{"compound": "Sc4Pd3Pt", "space_group": "R-3m", "method": "r²SCAN", "average volume per atom [Å3/atom]": 18}
{"compound": "SrCa₃Pd", "space_group": "Amm2, no. 38", "method": "r²SCAN", "average volume per atom [Å3/atom]": 37}